{"formula": "NaLi2Sb", "sg": "R3m, #160", "case": "at the lattice parameters of NaLi2As", "xc": "B3PW91", "calculated Eg (direct) [eV]": 1.161}
{"formula": "Na5H4Cl", "sg": "Immm, #71", "xc": "SOGGA", "V/N [Å³ per atom]": 15.9}